Computed values

DFT (r2SCAN) predicts that Ac2NiSi in Amm2 has an E<sub>f</sub> of -0.5 eV atom⁻¹. DFT (r2SCAN) predicts that CaPtGa<sub>2</sub> in Cmcm, orthorhombic has an E<sub>f</sub> of -0.9 eV atom⁻¹. DFT (r2SCAN) gives NaLi<sub>2</sub>Sb in Fm-3m, cubic an E<sub>f</sub> of -0.7 eV atom⁻¹. r2SCAN+rVV10 predicts that CdIn30TcSe40S8 in P1 has an E<sub>f</sub> of -0.6 eV atom⁻¹. hybrid DFT (HSE06) gives Zn<sub>10</sub>Ti<sub>19</sub>O<sub>48</sub> in P1, triclinic an E<sub>f</sub> of -2.8 eV atom⁻¹. DFT (r2SCAN) predicts that Na<sub>3</sub>CaMg<sub>5</sub>Al<sub>3</sub>P<sub>8</sub> in P1, triclinic has an E<sub>f</sub> of -0.9 eV atom⁻¹. DFT (r2SCAN) gives La<sub>2</sub>PbBi in Cmcm, orthorhombic an E<sub>f</sub> of -1.0 eV atom⁻¹. DFT (PBEsol) predicts that Ba<sub>2</sub>Mg<sub>3</sub>Bi<sub>3</sub> in P6<sub>3</sub>/mcm, hexagonal has an E<sub>f</sub> of -0.5 eV atom⁻¹. r2SCAN+rVV10 gives Na<sub>2</sub>NbI<sub>6</sub> in R-3, rhombohedral an E<sub>f</sub> of -0.9 eV atom⁻¹. DFT (r2SCAN) gives TiTaN2 in P-6m2 an E<sub>f</sub> of -1.5 eV atom⁻¹. DFT (PBEsol) predicts that MoBe<sub>2</sub> in Fd-3m, cubic has an E<sub>f</sub> of -0.3 eV atom⁻¹. r2SCAN+rVV10 gives CaIr2GaAl in P4/nmm an E<sub>f</sub> of -0.8 eV atom⁻¹. DFT (r2SCAN) predicts that CaYCuAs<sub>2</sub> in P6<sub>3</sub>mc, hexagonal has an E<sub>f</sub> of -1.3 eV atom⁻¹. r2SCAN+rVV10 gives Mg<sub>4</sub>TeSe<sub>3</sub> in Pmn2<sub>1</sub>, orthorhombic an E<sub>f</sub> of -1.3 eV atom⁻¹. DFT (r2SCAN) predicts that PaHfMoRe<sub>3</sub> in P6<sub>3</sub>mc, hexagonal has an E<sub>f</sub> of -0.1 eV atom⁻¹. DFT (r2SCAN) gives Pb<sub>12</sub>O<sub>17</sub> in P2/m, monoclinic an E<sub>f</sub> of -1.1 eV atom⁻¹.